DFT results

Formula & Space group & Functional & Maximum zone-centre phonon frequency ω_max of the modelled cell [cm-1] \\
\hline
LiAuAgPO4 & I-4, tetragonal & MACE-MPA-0 (machine-learned potential) & 890.2 \\
Pb2Ca2SbBiS & I4mm, tetragonal & MACE-MPA-0 (machine-learned potential) & 355.2 \\